Formula & Space group & Case & Theory & Remark & Result \\
\hline
m-zirconium oxide & - & Ta atom occupying a Zr lattice site, Δμ at the growth limit of lowest defect ΔH$_{f}$ & r2SCAN with HSE06 band edges & - & formation energy with Fermi level at valence band top (charge 0) 0.42 eV \\
ErMoO$_{4}$Cl & C2/m, monoclinic & S atom occupying a Cl lattice site, Δμ at the growth limit of lowest defect ΔH$_{f}$ & r2SCAN with HSE06 band edges & - & formation energy with Fermi level at valence band top (charge +2) -0.73 eV; formation energy with Fermi level at valence band top (charge +1) 0.00 eV \\
Ca3Al2O6 & I4/mmm & La on Ca's site, site 4e at 0 0 0.18, in the growth that favours it most & r2SCAN with HSE06 band edges & - & formation energy with Fermi level at valence band top (charge 0) 0.95 eV \\
luzonite Ga$_{3}$AlAs$_{4}$ & - & native Ga interstitial, Δμ at the growth limit of lowest defect ΔH$_{f}$ & r2SCAN with HSE06 band edges & further charges may be stable & formation energy with Fermi level at valence band top (charge +3) 1.31 eV \\
calcium bismuth tantalate (CaBi$_{2}$Ta$_{2}$O$_{9}$) & Cmc2$_{1}$, orthorhombic & Ca-on-Bi antisite defect, Δμ at the growth limit of lowest defect ΔH$_{f}$ & r2SCAN with HSE06 band edges & - & formation energy with Fermi level at valence band top (charge +2) -0.69 eV; formation energy with Fermi level at valence band top (charge -1) 2.31 eV \\
strontium metaborate (SrB$_{2}$O$_{4}$) & Pbcn, orthorhombic & Ge atom occupying a B lattice site, Δμ at the growth limit of lowest defect ΔH$_{f}$ & r2SCAN with HSE06 band edges & further charges may be stable & formation energy with Fermi level at valence band top (charge +1) -1.35 eV \\
TiF4 & Pnma & Nb on Ti's site, site 4c at 0.07 0.25 0.14, in the growth that favours it most & r2SCAN+rVV10 with HSE06 band edges & further charges may be stable & formation energy with Fermi level at valence band top (charge +1) -4.93 eV; formation energy with Fermi level at valence band top (charge 0) 0.53 eV \\
columbite magnesium metaniobate & - & W atom occupying a Nb lattice site, Δμ at the growth limit of lowest defect ΔH$_{f}$ & r2SCAN with HSE06 band edges & further charges may be stable & formation energy with Fermi level at valence band top (charge +1) -3.55 eV; formation energy with Fermi level at valence band top (charge 0) 0.59 eV; formation energy with Fermi level at valence band top (charge -1) 5.38 eV; formation energy with Fermi level at valence band top (charge -3) 14.99 eV \\
hafnium dioxide (HfO$_{2}$) & Pca2$_{1}$, orthorhombic & As atom occupying a Hf lattice site, Δμ at the growth limit of lowest defect ΔH$_{f}$ & r2SCAN with HSE06 band edges & - & formation energy with Fermi level at valence band top (charge +1) -0.92 eV; formation energy with Fermi level at valence band top (charge 0) 1.86 eV; formation energy with Fermi level at valence band top (charge -1) 3.99 eV \\
BaNbSbO$_{6}$ & P$\bar{3}$1c, trigonal & Eu atom occupying a Ba lattice site, Δμ at the growth limit of lowest defect ΔH$_{f}$ & r2SCAN with HSE06 band edges & - & formation energy with Fermi level at valence band top (charge +1) -1.87 eV; formation energy with Fermi level at valence band top (charge 0) 0.61 eV \\
Bi10Mo3O24 & C2 & Nb on Mo's site, site 4c at 0.13 0.96 0.93, in the growth that favours it most & r2SCAN with HSE06 band edges & - & formation energy with Fermi level at valence band top (charge 0) 1.51 eV; formation energy with Fermi level at valence band top (charge -1) 2.15 eV \\
tetragonal scheelite bismuth orthovanadate & - & Bi vacancy defect, Δμ at the growth limit of lowest defect ΔH$_{f}$ & r2SCAN with HSE06 band edges & - & formation energy with Fermi level at valence band top (charge +1) 3.21 eV \\